Computed values

| Compound | Case | Method | Remark | Shortest O–Al bond [Å] | Longest O-Al bond distance [Å] | O–Hf bond length to the adsorbate [Å] |
|---|---|---|---|---|---|---|
| hydroxylated alpha-phase Al2O3 (0001) with 15.3 × 10¹⁴ bridging OH groups per cm² | surface O atom (bonded to 2 Al, and to Hf of the adsorbate; level with the adsorbate-free surface's top heavy atom; one of 2 alike) beside the adsorbed product of the step O-H* + O-Hf(OH)3* → (O)2Hf(OH)2* + H2O (earlier: HfCl4 binds at O-H and loses Cl as HCl, then H2O replaces the grafted group's Cl with OH, releasing HCl (three times)), coverage = 0.73/nm2 | r²SCAN+rVV10 | the product may have lower forms | 1.81 | 1.88 | 1.94 |